{"compound": "diamond (C)", "system": "S_C-S_C pair, charge +1, spin 1/2, about C2h symmetry, nucleus: C with 4 C at 1.53 to 1.57 Å, 2.55 Å from the atom with the most spin, mean of 4 alike", "method": "HSE06", "¹³C Fermi contact term a [MHz]": 6.46, "axial component b of the carbon-13 hyperfine tensor (A∥ = a + 2b) [MHz]": 0.70, "net spin within the atom's Voronoi cell [electrons]": 0.004, "s-projected spin magnetization within the atom's PAW sphere [electrons]": 0.001, "p-orbital spin population in the atom's PAW sphere [electrons]": -0.002}
{"compound": "4H-SiC", "space_group": "P63mc", "system": "Ga_Si defect, 4H polytype, charge 0, spin 1/2, on the hexagonal site of Si, about C1 symmetry, nucleus: C with 4 Si at 1.89 to 1.90 Å, 6.27 Å from the atom with the most spin", "method": "PBEsol on HSE06 geometries", "¹³C Fermi contact term a [MHz]": 3.11, "axial component b of the carbon-13 hyperfine tensor (A∥ = a + 2b) [MHz]": 5.10, "net spin within the atom's Voronoi cell [electrons]": 0.046}